First-principles data

compound & space group & system & functional & remark & result \\
\hline
ordered Ga0.5Al0.5Sb & P-4m2, #115 & substitutional O impurity at the Sb site, ordered phase of the alloy & r2SCAN+rVV10 with HSE06 band edges & this method missed its lab check & maximum stable charge state, q_max 1 e; q_min (lowest stable charge state) -1 e \\
α-quartz SiO2(0001) with 9.7 geminal silanols per nm², then modified (added HF: 0.7 per nm²) & - & recoil ejection of SiF(OH) from the surface, kick along the outward normal to the group SiF(OH) as a whole, which has 2 Si-O bonds to the surface and whose Si lies 3.17 Å below the highest atom, 1.44 nm² cell at 0 K, one trajectory after a recoil of 18.82 eV & r2SCAN molecular dynamics & may be off, as the trajectory didn't conserve energy well & potential energy gain after 7.22 fs 2.61 eV; potential energy gain after 14.74 fs 5.82 eV; potential energy gain after 24.45 fs 8.80 eV; potential energy gain after 38.94 fs 11.76 eV; potential energy gain after 62.89 fs 12.32 eV; potential energy gain after 95.36 fs 13.31 eV \\
amorphous 1:2:1 indium-gallium-zinc oxide & - & O atom (of those within 4 Å) whose 1s level changes most at an O vacancy (charge 0) & LAK with a full core hole on r2SCAN geometries & such values missed their lab check; a learned potential made the glass; some sites include a lasting rearrangement of the glass & O K-edge absorption onset averaged over the 4 sites bonded to 1 In and 2 Ga (0.25 Mb threshold, 1 eV broadening, calibrated to the measured ZnO peak) 532.07 eV; 9-site average of the K-shell photoabsorption threshold Eth of O in a coordination environment of 1 In, 1 Ga and 1 Zn (0.25 Mb crossing, 1 eV smearing, calibrated to the experimental ZnO peak position) 531.77 eV; 3-site average of the K-shell photoabsorption threshold Eth of O in a coordination environment of 1 In, 1 Ga and 2 Zn (0.25 Mb crossing, 1 eV smearing, calibrated to the experimental ZnO peak position) 531.81 eV; normalized first moment of the O K-edge absorption spectrum over 528–548 eV (1 eV broadening, calibrated to the measured ZnO peak, 32-site average) 538.58 eV; normalized first moment of the O K-edge XAS over 528–548 eV (1 eV broadening, energy axis aligned to the experimental ZnO peak, lowest of 32 sites) 537.98 eV; highest of 32 site-resolved oxygen K-edge absorption centroids (taken from 528 to 548 eV, spectra broadened by 1 eV and calibrated to the experimental ZnO peak) 539.27 eV \\
zinc-blende GaAs & F-43m & Ag on Ga's site, in its lowest form at each charge & r2SCAN meta-GGA & - & principal value of the isotropic elastic dipole tensor, P, for q = -2 and EF = E_VBM (positive = expansive) 3.2 eV \\